Simulation summary

Crystal  Symmetry  Case  Method  Result  experiment
Ga2Nb4O13  C2/m  -  r²SCAN  volume 13.0 Å³ per atom  -
cubic germanium(II) telluride  Fm-3m, cubic  -  HSEsol  theoretical least direct gap 0.33 eV; theoretical band gap with spin-orbit coupling 0.19 eV; density 6.49 g/cm³; energy above competing phases 30 meV/atom  density = 6.19 g/cm³ (β, cubic); GeTe (R3m): optical gap = 0.8 eV (crystalline, approximate absorption edge, probably Burstein-shifted above the true gap)
delafossite copper(I) gallium oxide  -  temperature: 300, mass of: Ga, mass: 27.0  Boltzmann equation in the hybrid HSE06, with Ga's mass set to 27  mean lattice thermal conductivity at 300 K by the Boltzmann equation in HSE06, with one element's mass changed 38.69 W/(m K); lattice thermal conductivity in its best direction at 300 K by the Boltzmann equation in HSE06, with one element's mass changed 52.68 W/(m K); lattice thermal conductivity in its worst direction at 300 K by the Boltzmann equation in HSE06, with one element's mass changed 31.69 W/(m K); ratio of the best direction's lattice thermal conductivity to the worst's at 300 K by the Boltzmann equation in HSE06, with one element's mass changed 1.66; mean lattice thermal conductivity with one isotope of each element at 300 K by the Boltzmann equation in HSE06, with one element's mass changed 39.39 W/(m K); mean width of the phonons, as a share of their frequency, at 300 K by the Boltzmann equation in HSE06, with one element's mass changed 1.40 %  -
Mn2ZrAl  Fm-3m, cubic  -  r²SCAN  net magnetic moment 1.42 μB per atom  -
As2Se3  C2  carriers: electrons  HSE  electron mass in HSE06, in the lightest direction 0.22 mₑ; electron mass in HSE06, in the heaviest direction 3.29 mₑ; assured density-of-states mass of the electrons in HSE06 0.77 mₑ; complexity factor of the electrons in HSE06 1.9; assured complexity factor of the electrons in HSE06 1.9; least vertical distance from the electrons' band to the next, near its edge, in HSE06 0.84 eV  -
Co2AlSi2  P-3m1  -  r²SCAN  formation energy -0.45 eV per atom  -
Pt3TiO8  P-1  -  r2SCAN+U  shear modulus 46 GPa; Young's modulus 120 GPa  -
Ca7Si2Bi2  R-3m, rhombohedral  temperature: 900, bands: hse06, carriers: holes, doping: 19  strained cells' levels (r2SCAN, without spin-orbit coupling)  holes' deformation potential 2.6 eV  -